DFT results

According to DFT-r2SCAN, GdAg24Al7F48 (space group P-1) has an enthalpy of formation of -2.28 eV per atom. According to DFT-r2SCAN, LuPtAs (space group P-6m2) has a B0 of 125 GPa. According to r2SCAN+rVV10, Rh3PdIn4 (space group Im-3m) has an enthalpy of formation of -0.53 eV per atom. At the r2SCAN+rVV10 level, BaNb3Te3 (space group P6_3/m) shows a total magnetic moment per atom of 0.00 μ_B/atom.